DFT results

A Si atom (bonded to 4 O at 1.58 to 1.73 Å; 2.6 Å from the defect's centre; 0.7 Å into the amorphous SiO2 from the interface) at an O vacancy (charge +2; 1.9 Å into the amorphous SiO2 from the interface) in a stack of monoclinic HfO2(001) on amorphous SiO2 was studied in HSE (remark: one small model of the interface; includes a wider rearrangement of the stack), where its intrinsic-atomic-orbital (IAO) charge of Si (ground state) equals 1.75 e.
A Si atom (bonded to 3 O at 1.69 to 1.78 Å and 1 Zr at 3.26 Å; 1.3 Å from the defect's centre; 0.7 Å into the amorphous SiO2 from the SiO2/Hf0.5Zr0.5O2 interface nearest the channel's lower face) at an O vacancy (charge 0; 0.1 Å into the amorphous Hf0.5Zr0.5O2 from the SiO2/Hf0.5Zr0.5O2 interface nearest the channel's lower face) in a stack of Hf0.5Zr0.5O2/SiO2 bilayer on (001) silicon was studied in HSE (remark: one small model of the interface), where its intrinsic-atomic-orbital (IAO) charge of Si (ground state) equals 0.96 e.
Within HSE, a Si atom (bonded to 4 O at 1.58 to 1.77 Å; 3.1 Å from the defect's centre; 5.5 Å into the amorphous SiO2 from the interface) at an O vacancy with added H (charge +3; 4.6 Å into the amorphous SiO2 from the interface) in a stack of simulation model 2 of a non-crystalline SiO2 layer over non-crystalline InGaZnO4 (remark: one small model of the interface; includes a wider rearrangement of the stack; atoms move off their sites; the passivant doesn't stay bonded at the defect) is found to have an intrinsic-atomic-orbital (IAO) charge of Si (ground state) of 1.87 e.
A Si atom (bonded to 2 N at 1.79 to 1.82 Å, 1 Si at 2.33 Å and 1 Ga at 2.40 Å; 1.1 Å from the defect's centre; 1.6 Å into the amorphous Si3N4 from the interface at the metal face (0001) of Al0.25Ga0.75N) at an N vacancy (charge -1; 1.2 Å into the amorphous Si3N4 from the interface at the metal face (0001) of Al0.25Ga0.75N) in a stack of Si3N4/Al0.25Ga0.75N structure with polar interfaces was studied in HSE (remark: one small model of the interface), where its intrinsic-atomic-orbital (IAO) charge of Si (ground state) equals 0.67 e.
Within HSE, a Si atom (bonded to 3 N at 1.73 to 1.75 Å; 2.9 Å from the defect's centre; 1.8 Å into the amorphous Si2N2O from the interface) at an N vacancy (charge 0; spin moment 1 μB; 2.7 Å into the amorphous Si2N2O from the interface) in a stack of Si2N2O on Si(001) (remark: one small model of the interface; atoms move off their sites) is found to have an intrinsic-atomic-orbital (IAO) charge of Si (ground state) of 1.08 e.